Calculated properties

Task: estimate the r2SCAN result for LiYbCu2P2 (space group P-3m1).
Answer: stiffness matrix element C11 218 GPa, stiffness matrix element C12 60.0 GPa, stiffness matrix element C13 42.5 GPa, stiffness matrix element C33 132 GPa, stiffness matrix element C44 49.9 GPa and stiffness matrix element C14 -25.0 GPa

Q: What does r2SCAN give for trigonal SnNbHfC (space group P3̄m1)?
A: The stiffness matrix element C11 is 268 GPa, the stiffness matrix element C12 is 95.6 GPa, the stiffness matrix element C13 is 105 GPa, the stiffness matrix element C33 is 286 GPa, the stiffness matrix element C44 is 112 GPa and the stiffness matrix element C14 is -0.1 GPa.